First-principles data

compound; case; method; remark; quadrupole coupling C_Q of ¹⁷O [MHz]; field-gradient asymmetry η
InGaZnO₄ with an amorphous structure; "O atom (bonded to 2 In, 1 Ga and 1 Zn; 3.04 Å from the defect) at an O vacancy holding two H (charge 0; as two H on metals; the missing O was bonded to 2 Ga and 1 Zn; nearest metals Ga at 1.7 Å, Ga at 1.9 Å, Zn at 2.0 Å, Zn at 3.8 Å and In at 3.9 Å)"; r²SCAN; "such values missed their lab check; a learned potential made the glass"; 2.78; 0.69